Calculated properties

SbSeCl in P63mc, sheet, 3 layers by HSE06+D3 (remark: doubtful) → ionization energy 7.09 eV
β-InSe in P63/mmc, Re substituting for Se, 25% Re by SCAN (remark: doubtful) → net spin moment of the cell 0.446 μB, largest spin moment on one atom 0.118 μB
RbLiSnBr6 in P312 by SCAN (remark: doubtful: it includes the strain energy of another functional's geometry) → formation energy -1.36 eV per atom
Ti$_{3}$TaGa$_{2}$C$_{2}$ (11$\bar{2}$0) in P3m1, d$_{slab}$ = 6.1 Å by DFT-HSE06 (remark: doubtful: it includes the strain energy of another functional's geometry) → surface energy 2.69 J/m²
Sc$_{3}$CoAu$_{2}$ in P4/mmm by PET-OMat-S (machine-learned potential) → formation energy -0.66 eV per atom
Cd$_{4}$HgS$_{4}$Se (11$\bar{2}$0) in R3m, d$_{slab}$ = 8.3 Å by DFT-r2SCAN → surface energy 0.38 J/m²
calcium hexafluorotitanate (CaTiF$_{6}$) in C2/m by DFT-r2SCAN → lattice constant a 10.09 Å, lattice constant b 5.827 Å, lattice constant c 5.826 Å
zirconium molybdate (ZrMo$_{2}$O$_{8}$) in C2/m by OFR2 (remark: doubtful: it relaxed to a cell whose proportions differ from the given one's by over 8%) → onset of strong absorption (10 per μm) 3.350 eV, reflectance at 589 nm 18.12 %, refractive index at 589 nm 2.482, extinction coefficient at 589 nm 0.000, refractive index at 193 nm 1.981, extinction coefficient at 193 nm 1.241
InSiTe$_{3}$ in P$\bar{3}$1m, atomically thin sheet, 2L by HSE06+D3 → theoretical smallest direct gap 1.330 eV
Nb$_{3}$V$_{2}$C$_{2}$N$_{3}$ in P3m1, neutral Nb vacancy (site 3 of 3), 40-atom supercell by DFT-r2SCAN → density of states within about 0.4 eV of the Fermi level 0.432 states/eV per atom
CsRbCd2P2 in C2/m by AM05 → theoretical band gap 0.32 eV
Ti$_{5}$Mo$_{5}$Ge$_{3}$Si$_{3}$ in Cm by N12 → density of states within about 0.4 eV of the Fermi level 0.614 states/eV per atom